Calculated properties

crystal & symmetry & system & theory & remark & result \\
\hline
Ti2AlC & P63/mmc & H trapped at a vacancy of C, H next to 6 Ti & RPBE on rescaled r2SCAN geometries & not checked against measurements & interstitial H–vacancy binding energy without zero-point correction (positive = attractive) 0.40 eV; vacancy trap binding energy for the hydrogen interstitial (attraction positive, r2SCAN ZPVE included) 0.49 eV \\
cubic Ni3Al & Pm-3m, no. 221 & boron trapped by the aluminum vacancy, B adjacent to 8 Ni & r2SCAN & run without spin, though r2SCAN would give the crystal moments; rough, from a coarse k-mesh & relaxation volume -4.6 Å3 \\
clean Rh(111) & - & surface Rh atom (bonded to 9 Rh, and to C of the adsorbate; level with the adsorbate-free surface's top heavy atom; one of 6 alike) beside reacted InMe3 (split into CH3In (on Rh) and 2 × CH3 (on Rh)), surface coverage 1.01 nm⁻² & PBEsol ΔSCF on r2SCAN+rVV10 geometries & its lab check passed, but had no case like this; other products may be lower & binding energy Eb of the rhodium 3d5/2 level with respect to the Fermi energy after calibration to one experimental line 306.97 eV; Rh 3d5/2 BE shift from the substrate signal -0.25 eV \\
clean Mo(110) & - & reaction Mo(NtBu)2(NMe2)2 → Mo(NtBu)(NMe2)2* + NtBu* (Mo(NtBu)2(NMe2)2 = bis(tert-butylimido)bis(dimethylamido)molybdenum) at a full inhibitor layer of acetylacetone (enol) (bound by Hacac → C5H7O2* + ½ H2; 3.3 per nm²), less one molecule per cell,, A = 1.54 nm², P = 10 Pa & transition-state theory on optB88-vdW//r2SCAN+rVV10 & not checked against measurements; from a constrained structure, not a true saddle; its electronic state is in doubt; the final products' energy is unknown; with estimated vibrations & base-10 logarithm of the per-site net rate in s⁻¹ at 150 °C, assuming no competing reactions -50.3; base-10 logarithm of the per-site net rate in s⁻¹ at 250 °C, assuming no competing reactions -41.9; base-10 logarithm of the per-site net rate in s⁻¹ at 350 °C, assuming no competing reactions -36.2 \\
a shorted capacitor of tetragonal (P4mm) PbTiO3 (001) between Cr(001) electrodes & - & 17 cation planes thick, ending in TiO2, bcc Cr strained to fit the film, abrupt single-domain model, planes counted from the interface that the polarization points away from & r2SCAN+rVV10 & not checked against measurements & layer-averaged cation Bader charge (cation layer 7) 2.30 e; layer-averaged cation Bader charge (cation layer 8) 1.43 e; layer-averaged cation Bader charge (cation layer 9) 2.29 e; layer-averaged cation Bader charge (cation layer 10) 1.43 e; layer-averaged cation Bader charge (cation layer 11) 2.29 e; layer-averaged cation Bader charge (cation layer 12) 1.43 e \\
a-InGaZnO4 (cooling rate 270 K/ps) & - & O atom (of a hydroxyl; neighbours In at 2.15 Å (which has 5 O), In at 2.19 Å (6 O); H at 0.972 Å; 0.97 Å from the defect) at interstitial H (charge +1; as a hydroxyl; nearest metals Zn at 2.6 Å, In at 2.6 Å, In at 2.7 Å, Ga at 3.4 Å and Ga at 3.4 Å) & LAK ΔSCF on r2SCAN geometries & a learned potential made the glass; without the cell's charged background, about 0.2 eV higher per unit of positive charge & O 1s binding energy relative to the average for oxygen in the defect-free film 1.88 eV \\
beta-SiC & - & Zn_C, defect charge +4, off-center Zn resembling an interstitial next to a vacancy, scattering by free carriers excluded, 1e20 defects per cm³ & HSE06 (partly with r2SCAN force constants) + T-matrix and Boltzmann transport & the same calculation in r2SCAN missed its lab check on dopants that give free carriers; from a small supercell, whose images affect the defect strongly & average phonon-defect scattering rate at 2 THz due to the mass difference only 0.27 ns⁻¹; average phonon-defect scattering rate at 3 THz due to the mass difference only 1.7 ns⁻¹; average phonon-defect scattering rate at 4 THz due to the mass difference only 7.8 ns⁻¹; average phonon-defect scattering rate at 6 THz due to the mass difference only 120 ns⁻¹; average phonon-defect scattering rate at 8 THz due to the mass difference only 120 ns⁻¹; average phonon-defect scattering rate at 12 THz due to the mass difference only 53 ns⁻¹ \\
reaction CH3C(CH2)NC(CH3)NC(CH2)CH2* + O* → CH3C(CH)NC(CH3)NC(CH2)CH2* + OH* on the Cu(111) surface & - & - & r2SCAN+rVV10//rev-vdW-DF2 & not checked against measurements & ΔrE for separately adsorbed species -0.25 eV \\